Task: estimate the r2SCAN + a Boltzmann size-effect model result for ZrNi2Al5 (space group #139) (monocrystalline, zero surface specularity, mean over crystallographic orientations) (remark: not checked against measurements; its bulk resistivity comes from a calculation that missed its lab check).
Answer: square-wire resistivity at 295 K (5 nm wide) 59.8 μΩ cm, square-wire resistivity at 295 K (10 nm wide) 37.9 μΩ cm, square-wire resistivity at 295 K (20 nm wide) 26.7 μΩ cm and square-wire resistivity at 295 K (50 nm wide) 20.0 μΩ cm

Q: What does r2SCAN + a Boltzmann size-effect model give for γ2′-AuCd (single-crystalline, (101) top surface, in-plane current with I ⟂ [010], specularity parameter p = 0 at all surfaces) (remark: not checked against measurements; its bulk resistivity comes from a calculation that missed its lab check)?
A: The square-wire resistivity at 295 K (5 nm wide) is 25.1 μΩ cm, the square-wire resistivity at 295 K (10 nm wide) is 16.3 μΩ cm and the square-wire resistivity at 295 K (20 nm wide) is 11.8 μΩ cm.